{"formula": "La2MgSi2 (221) surface", "sg": "P4/mbm, No. 127", "xc": "r²SCAN", "surface formation energy [J m-2]": 1.14}
{"formula": "Ba2MgO3", "sg": "C2/c", "case": "(041) surface", "xc": "r²SCAN", "surface formation energy [J m-2]": 0.73}
{"formula": "MgGa2SnAs4 (001) surface", "sg": "I-42m, No. 121", "xc": "r2SCAN+rVV10", "surface formation energy [J m-2]": 0.92}
{"formula": "Nb2MoO8", "sg": "P1", "case": "(100) surface", "xc": "r²SCAN", "surface formation energy [J m-2]": 0.72}
{"formula": "Y3Rh2In3", "sg": "P-62m", "case": "(30-31) surface", "xc": "r²SCAN", "surface formation energy [J m-2]": 1.19}
{"formula": "iron(II) oxide (FeO)", "sg": "C2/c, No. 15", "case": "(10-1) slab", "xc": "r2SCAN+U", "surface formation energy [J m-2]": 0.75}
{"formula": "Ni3Pt7 (11-2) surface", "sg": "C2/m, No. 12", "xc": "r²SCAN", "surface formation energy [J m-2]": 1.69}
{"formula": "SmPt3B", "sg": "P4mm", "case": "(111) surface", "xc": "r²SCAN", "surface formation energy [J m-2]": 1.41}
{"formula": "Ba2MnGe2O7 (101) surface", "sg": "P-421m, No. 113", "xc": "r2SCAN+U", "surface formation energy [J m-2]": 0.80}
{"formula": "CdAu2SiO4 (121) surface", "sg": "I-4, No. 82", "xc": "r²SCAN", "remark": "perhaps lowered by a distortion", "surface formation energy [J m-2]": 0.18}
{"formula": "Cd5Te4Se (10-10) surface", "sg": "P3m1, No. 156", "xc": "r2SCAN+rVV10", "surface formation energy [J m-2]": 0.33}
{"formula": "Ba7ScW8O32 (103) surface", "sg": "I-4, No. 82", "xc": "r²SCAN", "surface formation energy [J m-2]": 0.50}
{"formula": "Tb2Ir2Si (110) surface", "sg": "C2/c, No. 15", "xc": "r²SCAN", "surface formation energy [J m-2]": 1.48}
{"formula": "Mg4ZnSe5 (10-1) surface", "sg": "P21, No. 4", "xc": "r²SCAN", "surface formation energy [J m-2]": 0.47}
{"formula": "boron carbide (B4C)", "sg": "Cm, No. 8", "case": "(10-1) slab", "xc": "r2SCAN+rVV10", "remark": "may be polar", "surface formation energy [J m-2]": 3.73}
{"formula": "Sr3Pd2Bi3 (041) surface", "sg": "Cmcm, No. 63", "xc": "r²SCAN", "surface formation energy [J m-2]": 0.56}
{"formula": "La2Mn2Si2N (001) surface", "sg": "C2/m, No. 12", "xc": "r²SCAN", "surface formation energy [J m-2]": 0.94}
{"formula": "BeHf6N4", "sg": "Cmcm", "case": "(013) surface", "xc": "r²SCAN", "surface formation energy [J m-2]": 2.13}
{"formula": "Cu2ZnSiSeS3 (100) surface", "sg": "P1, No. 1", "xc": "r²SCAN", "surface formation energy [J m-2]": 0.47}
{"formula": "MgBe2Te3 (101) surface", "sg": "Cc, No. 9", "xc": "r²SCAN", "surface formation energy [J m-2]": 0.37}
{"formula": "FeGeSi30 (001) surface", "sg": "P1, No. 1", "case": "without spin polarization", "xc": "r²SCAN", "remark": "may be polar", "surface formation energy [J m-2]": 1.40}
{"formula": "RbNa2Bi (012) surface", "sg": "Pmmn, No. 59", "xc": "r2SCAN+rVV10", "remark": "perhaps lowered by a distortion", "surface formation energy [J m-2]": 0.31}
{"formula": "Ag2HgSiSeS3 (010) surface", "sg": "Pc, No. 7", "xc": "r2SCAN+rVV10", "surface formation energy [J m-2]": 0.29}
{"formula": "Sr4GaSb (210) surface", "sg": "Pnma, No. 62", "xc": "r2SCAN+rVV10", "surface formation energy [J m-2]": 0.64}
{"formula": "LiNiMnO4 (110) surface", "sg": "Imma, No. 74", "xc": "r²SCAN", "remark": "may be polar", "surface formation energy [J m-2]": 1.26}
{"formula": "A15 Zr3Sn (310) surface", "xc": "r²SCAN", "surface formation energy [J m-2]": 1.62}
{"formula": "tiemannite (mercury selenide)", "case": "(211) slab", "xc": "r2SCAN+rVV10", "surface formation energy [J m-2]": 0.31}
{"formula": "HoRh4Si2 (010) surface", "sg": "Pnma, No. 62", "xc": "r²SCAN", "surface formation energy [J m-2]": 1.86}
{"formula": "Co3PbSn5 (100) surface", "sg": "C2/m, No. 12", "xc": "r²SCAN", "surface formation energy [J m-2]": 0.91}
{"formula": "MnPtSb", "sg": "F-43m", "case": "(331) surface", "xc": "r²SCAN", "surface formation energy [J m-2]": 1.13}
{"formula": "Zr3ZnO (131) surface", "sg": "Cmcm, No. 63", "xc": "LDA", "surface formation energy [J m-2]": 1.97}
{"formula": "BYF (BaY2F8)", "sg": "C2/m, No. 12", "case": "(130) slab", "xc": "r²SCAN", "surface formation energy [J m-2]": 0.64}